Calculated properties

When VB3 (space group R-3m, #166) is calculated with DFT (r2SCAN) (remark: without LO-TO splitting), the highest zone-center phonon is 941 cm-1.
We ran DFT (r2SCAN) on AuK4RbP2 (space group R-3m, #166) (remark: without LO-TO splitting) and found that its highest zone-center phonon is 307 cm-1.
We ran PET-MAD-S 1.6 (machine-learned potential) on Al2Mg6La (space group P4/mmm, #123) (remark: without LO-TO splitting) and found that its highest zone-center phonon is 368 cm-1.
We ran DFT (PBEsol) on InVAsF6 (space group P3, #143) (on the lattice of VInSbF6) (remark: without LO-TO splitting) and found that its highest zone-center phonon is 484 cm-1.
When TcRbF6 (space group Fm-3m, #225) (+3% biaxial strain in the (110) plane, other dimensions held) is calculated with PET-OMat-S (machine-learned potential) (remark: without LO-TO splitting), the highest zone-center phonon is 618 cm-1.
We ran DFT (LDA) on Pt4Nb (space group I4/m, #87) (remark: without LO-TO splitting) and found that its highest zone-center phonon is 187 cm-1.
We ran DFT (r2SCAN) on Cs2AgAuTiS4 (space group C222) (remark: without LO-TO splitting) and found that its highest zone-center phonon is 404 cm-1.
When AlCd2LiSe4 (space group I-4, #82) (at 2 GPa) is calculated with DFT (r2SCAN) (remark: without LO-TO splitting), the highest zone-center phonon is 395 cm-1.
We ran DFT (PBEsol) on CdSiPBi (space group I212121) (+2.4% uniaxial strain along [010], other dimensions held) (remark: without LO-TO splitting) and found that its highest zone-center phonon is 401 cm-1.
We ran DFT (r2SCAN) on SnBeLi2S4 (space group I-4, #82) (on the lattice of Li2BeSnSe4) (remark: without LO-TO splitting) and found that its highest zone-center phonon is 420 cm-1.
When La3As2O (space group Immm, #71) is calculated with SevenNet-0 (machine-learned potential) (remark: without LO-TO splitting), the highest zone-center phonon is 186 cm-1.
When CrWZr4 (space group P4/mmm, #123) is calculated with DFT (r2SCAN) (remark: without LO-TO splitting), the highest zone-center phonon is 198 cm-1.
When β-molybdenum digermanide (space group I4/mmm, #139) (+4.5% shear strain between [001] and [100]) is calculated with PET-MAD-S 1.6 (machine-learned potential) (remark: without LO-TO splitting), the highest zone-center phonon is 255 cm-1.
We ran DFT (PBEsol) on GaFe7 (space group I4/mmm, #139) (+3% biaxial strain in the (110) plane, other dimensions held) (remark: without LO-TO splitting) and found that its highest zone-center phonon is 278 cm-1.
When MgSnO3 (space group P21/m) (+3% biaxial strain in the (001) plane) is calculated with r2SCAN+D3(BJ) (remark: without LO-TO splitting), the highest zone-center phonon is 743 cm-1.
We ran optB88-vdW on PbCdS2 (space group P4/mmm, #123) (remark: without LO-TO splitting) and found that its highest zone-center phonon is 169 cm-1.
We ran SevenNet-0 (machine-learned potential) on Cu2AlBS4 (space group I-4) (-0.8% biaxial strain in the (001) plane) (remark: without LO-TO splitting) and found that its highest zone-center phonon is 552 cm-1.
When barium trisulfide (BaS3) (space group Aea2, #41) is calculated with PET-OMAD-S (machine-learned potential) (remark: without LO-TO splitting), the highest zone-center phonon is 469 cm-1.
When chalcopyrite AgInS2 (space group I-42d) is calculated with hybrid DFT (HSE06) (remark: without LO-TO splitting), the highest zone-center phonon is 331 cm-1.
When PtLaGe3 (space group I4mm, #107) (-1.5% uniaxial strain along [001]) is calculated with hybrid DFT (HSE06) (remark: without LO-TO splitting), the highest zone-center phonon is 245 cm-1.
When Pd2Ta (space group Immm, #71) (-2.25% biaxial strain in the (100) plane) is calculated with SevenNet-l3i5 (machine-learned potential) (remark: without LO-TO splitting), the highest zone-center phonon is 217 cm-1.
We ran PET-MAD-S 1.6 (machine-learned potential) on Nb2MoTaTi2C6 (space group C2, #5) (-1.5% biaxial strain in the (001) plane) (remark: without LO-TO splitting) and found that its highest zone-center phonon is 692 cm-1.
We ran DFT (PBEsol) on VZr2 (space group P6/mmm) (remark: without LO-TO splitting) and found that its highest zone-center phonon is 188 cm-1.
When TiP2O6F2 (space group P-3m1, #164) (+1.5% biaxial strain in the (0001) plane) is calculated with rVV10 (remark: without LO-TO splitting), the highest zone-center phonon is 1082 cm-1.